Crystal & Symmetry & Case & Method & Result \\
\hline
PrNiP (10$\bar{1}$2) surface & P6$_{3}$/mmc, #194 & - & RPBE & adsorption energy of C by RPBE 2.91 eV; adsorption energy of CH3 by RPBE 0.23 eV; adsorption energy of C less that of CH3 by RPBE 2.67 eV \\
LaPt2Ge & Cmcm & (131) surface & RPBE & adsorption energy of C by RPBE 3.11 eV; adsorption energy of CH3 by RPBE 0.56 eV; adsorption energy of C less that of CH3 by RPBE 2.54 eV \\
PaPt$_{6}$B$_{2}$ (0001) surface & R$\bar{3}$m, #166 & - & RPBE & adsorption energy of C by RPBE 3.79 eV; adsorption energy of CH3 by RPBE 0.73 eV; adsorption energy of C less that of CH3 by RPBE 3.06 eV \\
TbRhP & P-6m2 & (0001) surface & RPBE & adsorption energy of C by RPBE 2.73 eV \\
Pt2PbSn & P-6m2 & (10-10) surface & RPBE & adsorption energy of C by RPBE 3.76 eV; adsorption energy of CH3 by RPBE 0.73 eV; adsorption energy of C less that of CH3 by RPBE 3.03 eV \\
Ni$_{5}$Be (131) surface & Cmmm, #65 & - & RPBE & adsorption energy of C by RPBE 2.14 eV; adsorption energy of O by RPBE -0.18 eV; adsorption energy of C less that of O by RPBE 2.32 eV \\
ThRhP & I41md & (112) surface & RPBE & adsorption energy of C by RPBE 2.50 eV \\
SmCo2Ge2 & I4/mmm, #139 & (001)-oriented surface & RPBE & adsorption energy of C by RPBE 3.12 eV; adsorption energy of CH3 by RPBE 0.67 eV; adsorption energy of C less that of CH3 by RPBE 2.46 eV \\
ThIr & Cmcm & (001) surface & RPBE & adsorption energy of C by RPBE 2.47 eV \\
GdCoP$_{2}$ (001) surface & P4/nmm, #129 & - & RPBE & adsorption energy of C by RPBE 3.74 eV; adsorption energy of CH3 by RPBE 1.39 eV; adsorption energy of C less that of CH3 by RPBE 2.36 eV \\
ZrCo$_{2}$Si$_{2}$ (103) surface & I4/mmm, #139 & - & RPBE & adsorption energy of C by RPBE 2.39 eV \\
ThAu$_{2}$Hg (001) surface & Pmmn, #59 & - & RPBE & adsorption energy of C by RPBE 3.02 eV; adsorption energy of CO by RPBE -0.61 eV; adsorption energy of C less that of CO by RPBE 3.63 eV \\
TbNi2Ge2 & I4/mmm, #139 & (103)-oriented surface & RPBE & adsorption energy of C by RPBE 2.69 eV; adsorption energy of O by RPBE -0.80 eV; adsorption energy of C less that of O by RPBE 3.49 eV \\
Re$_{5}$Ga$_{4}$Si$_{6}$ (001) surface & P4/n, #85 & - & RPBE & adsorption energy of C by RPBE 2.37 eV; adsorption energy of O by RPBE -0.13 eV; adsorption energy of C less that of O by RPBE 2.50 eV \\
Ni$_{31}$Ge$_{6}$Si$_{6}$ (0001) surface & P3, #143 & - & RPBE & adsorption energy of C by RPBE 1.35 eV; adsorption energy of O by RPBE 0.38 eV; adsorption energy of C less that of O by RPBE 0.97 eV \\
ε-Cu3Sb & Pmmn & (001) surface & RPBE & adsorption energy of C by RPBE 3.83 eV; adsorption energy of CO by RPBE -0.39 eV; adsorption energy of C less that of CO by RPBE 4.22 eV \\